iridium [Fm-3m], substitutional Hf on the Ir site at the 1/2⟨110⟩ edge dislocation, b = 1/2⟨110⟩, line direction ⟨112⟩, slip plane (111), defect spacing of 9.4 Å along the line by r2SCAN on PBEsol geometries (remark: this method missed its lab check in other metals) => defect–dislocation interaction energy, with attraction counted as positive 1.08 eV